Within DFT (PBEsol), the (100) surface of Sc3SiN in P4/mbm (9.1 Å film) is found to have a surface energy γ of 1.57 J m-2. Within vdW-DF3-opt1, an isolated sheet of trigonal Ca<sub>2</sub>PbI<sub>6</sub> in P-31m (2 layers) is found to have a hole eff. mass (directional harmonic avg.) of 2.602 mₑ. Within SevenNet-l3i5 (machine-learned potential), orthorhombic Sc<sub>3</sub>CuZnCd<sub>2</sub>Si<sub>2</sub> in Amm2 is found to have a ΔH<sub>f</sub> of -0.49 eV atom⁻¹. Within r2SCAN meta-GGA, a neutral Ni vacancy (site 1 of 5) in tetragonal MoFeNi<sub>14</sub> in P4/mmm (32-atom cell, from the pure elements) is found to have an E<sub>form</sub> of 1.22 eV. A P atom occupying a Se lattice site (next to 2 Pb and 4 Sn) in triclinic PbSnSe<sub>2</sub> in P-1 (1 in 12) was studied in DFT (PBEsol), where its unit-cell edge length a equals 4.236 Å, its cell length b equals 7.283 Å, its unit-cell parameter c equals 11.21 Å, its average distance from the impurity site to the 6 nearest atoms equals 2.855 Å and its relative change in volume per atom equals -1.563 %. Within OFR2, tetragonal CuAuLi<sub>8</sub> in I4<sub>1</sub>/a (remark: doubtful: it includes the strain energy of another functional's geometry) is found to have a ΔH<sub>f</sub> of -0.12 eV atom⁻¹. Within HSE06 hybrid DFT, a (10-10) film of Ca3PtAl3Sn2 (about 12 Å thick (on the ordered crystal's own axes), with Sr for the outermost Ca) is found to have a N(E) within ~0.2 eV of E<sub>F</sub> of 0.360 states/eV per atom. Within HSE06 hybrid DFT, Mn2HfWO8 in Cmmm (remark: not the ground state) is found to have a calculated energy band gap of 2.54 eV.